First-principles data

Q: What does optB86b-vdW give for AuAgNa₂F₄ in #6 (remark: doubtful: it includes the strain energy of another functional's geometry)?
A: The mixing enthalpy with respect to P21/m NaAgF₂ and P21/m NaAuF₂ is 19.88 meV atom⁻¹.